First-principles data

a free-standing (001) film of 6 cation layers cut from polar orthorhombic (Pca21) Hf0.5Zr0.5O2, polar axis c, Hf and Zr in alternate planes, 1×2 cell, with 2 × (OH⁻ added on the positive face and H⁺ added on the negative face), doped with 2 Dy for Hf and 1 O vacancy per 53 Å² cell, dopants in the outermost cation layer at the polarization's positive face
functional: r²SCAN on r²SCAN+rVV10 geometries
remark: the same calculation in r2SCAN+rVV10 missed its lab check; includes a lasting rearrangement of the host; includes the doped film's leaving its phase with the dopants in the middle; includes a move of the O vacancy to the surface with the dopants in the middle
segregation energy of Dy from the film's middle, negative if favorable: 0.105 eV per Dy